First-principles data

At the HSE06+D3(BJ) level, thionyl fluoride (SOF$_2$) [#29] shows an atomic volume of 17 Å3/atom.